First-principles data

r2SCAN run on an O vacancy near the interface of Al2O3 on As-terminated In0.5Ga0.5As(001), 2.1 Å into the amorphous Al2O3 from interface 2, the lower As-terminated (001) face of In0.5Ga0.5As against Al2O3, at a site bonded to 3 Al (remark: one site in one model; shallow levels aren't counted) finished: equilibrium defect charge state across the full band gap of In0.5Ga0.5As = 0.00 e